Simulation summary

- monoclinic Mg₇Si₈O₂₂(O₂) (C2/m): r²SCAN gap slope with pressure -2.8 meV/GPa, calculated gap slope with log volume 0.25 eV, calculated least direct gap slope with log volume 0.25 eV, hydrostatic bulk modulus 89.3 GPa
- orthorhombic ScInGe (scandium indium germanide) (Cmcm): r²SCAN colour CIELAB (L*) 80, colour CIELAB (a*) -1, colour CIELAB (b*) -1, colour CIELAB (C*) 2
- triclinic Ag₈Sb₅As₃S₁₆ (P1): r2SCAN shifted to the HSE06 gap refractive index at 589 nm (at 21° from a) 3.48, refractive index at 589 nm (at 45° from b) 3.53, refractive index at 589 nm (at 35° from c) 3.85
- tetragonal Ca₃CdON₂ (P4/mmm): r²SCAN hole mass (in the ab plane) 0.68 m_e, hole mass (along c) 2.9 m_e
- tetragonal Sc-Cu-Sn compound Sc₂Cu₂Sn (P4/mbm): r²SCAN states at the Fermi level per eV per atom of its element (Sc 3d) 0.61, states at the Fermi level per eV per atom of its element (Cu 3d) 0.066, states at the Fermi level per eV per atom of its element (Sn 5s) 0.016, states at the Fermi level per eV per atom of its element (Sn 5p) 0.24
- tetragonal BiZrSi₂O₈ (I4̄m2): r²SCAN wavelength (dip in reflectance) 440 nm, reflectance (dip in reflectance) 7 %
- trigonal KNaSO₄ (P3m1): r²SCAN mean Bader charge (K) 0.88 e, mean Bader charge (Na) 0.91 e, mean Bader charge (S) 4.07 e, mean Bader charge (O) -1.47 e
- monoclinic Rb₂Hg₂CdSe₄ (rubidium mercury cadmium selenide) (C2/m): r2SCAN+rVV10 electrons per atom (filled shells, Se 4p) 5.1, band centre from the valence band top (filled shells, Se 4p) -1.90 eV
- Ni2RhPdGe2 (P4mm): r²SCAN shear modulus 62.5 GPa, Young's modulus 169 GPa, Poisson ratio 0.36, density 9.92 g/cm³, hydrostatic bulk modulus 195 GPa, universal anisotropy index 0.93
- monoclinic BaAlCl₅ (barium aluminum chloride) (C2/c): r2SCAN+rVV10 mean Bader basin volume (Ba) 28.7 Å³, mean Bader basin volume (Al) 4.5 Å³, mean Bader basin volume (Cl) 37.4 Å³
- orthorhombic Ta-Pt-Zn compound TaPt₂Zn₂ (Cmmm): r²SCAN volume 15 Å³ per atom
- monoclinic CsBiMgSe₃ (cesium bismuth magnesium selenide) (P2₁/m): r2SCAN+rVV10 formation energy -1.1 eV per atom
- tetragonal Sc-Ti-Au-Ga compound ScTiAu₄Ga₂ (P4/mmm): r²SCAN states at the Fermi level per eV per atom of its element (Sc 3d) 0.47, states at the Fermi level per eV per atom of its element (Ti 3d) 0.89, states at the Fermi level per eV per atom of its element (Au 5d) 0.067, states at the Fermi level per eV per atom of its element (Ga 4s) 0.034, states at the Fermi level per eV per atom of its element (Ga 4p) 0.23
- rhombohedral Fe-Pd-Pt compound FePdPt₂ (R3m): r²SCAN electrons per atom (filled shells, Fe 3d) 6.5, band centre from the Fermi level (filled shells, Fe 3d) -3.42 eV, electrons per atom (filled shells, Pd 4d) 9.3, band centre from the Fermi level (filled shells, Pd 4d) -2.43 eV, electrons per atom (filled shells, Pt 5d) 9.0, band centre from the Fermi level (filled shells, Pt 5d) -3.61 eV
- Li4Al3Ge3O12Br (P-43n): r²SCAN elastic constant (C11) 81.6 GPa, elastic constant (C12) 42.6 GPa, elastic constant (C44) 40.4 GPa
- trigonal ordered PbBr₀.₅Cl₁.₅ (P3m1): HSE06 calculated least direct gap 3.70 eV, calculated band gap with spin-orbit coupling 3.05 eV, calculated least direct gap with spin-orbit coupling 3.16 eV
- monoclinic CdInVF₆ (cadmium indium vanadium fluoride) (C2): r2SCAN+U magnetisation 0.15 T
- NaFePO4 (Pnma): r2SCAN+U shifted to the HSE06 gap refractive index at long wavelengths 1.70, electronic permittivity 2.88, refractive index at 589 nm 1.71, birefringence at long wavelengths 0.014, birefringence at 589 nm 0.015, Abbe number 53 [experiment: refractive index = 1.695 (maricite, at 589 nm)]
- orthorhombic Ca₇Ge₃N₂ (Cmmm): r²SCAN absorption of a small sphere in water (400 to 700 nm) 12 μm²/μm³, absorption of a small sphere in water (700 to 1350 nm) 3.1 μm²/μm³
- orthorhombic CsMgUF₆ (cesium magnesium uranium fluoride) (Imma): r2SCAN+U nearest neighbours (Mg–F) 1.98 Å, nearest neighbours (U–F) 2.35 Å, nearest neighbours (Cs–F) 3.04 Å
- tetragonal Fe-Hf-Al compound Fe₂HfAl (P4/mmm): r²SCAN calculated band gap with spin-orbit coupling 0.00 eV
- K4NpF10 (I4/m): r²SCAN sizes of spin moments (with spin-orbit coupling, Np) 1.10 μB, net spin moment (with spin-orbit coupling) 0.90 μB per formula unit
- orthorhombic Pd₆Au₅As (palladium gold arsenide) (Immm): r²SCAN plasma frequency 4.39 eV, rms Fermi velocity 6.46 ×10⁵ m/s, resistivity times mean free path 17.2 ×10⁻¹⁶ Ω m², lowest plasma frequency 4.02 eV, highest plasma frequency 4.72 eV, resistivity times mean free path along best axis 15.1 ×10⁻¹⁶ Ω m²
- tetragonal Ti₄NbC₄ (titanium niobium carbide) (I4/m): r²SCAN states at the Fermi level per eV per atom of its element (Ti 3d) 0.54, states at the Fermi level per eV per atom of its element (Nb 4d) 1.06, states at the Fermi level per eV per atom of its element (C 2p) 0.11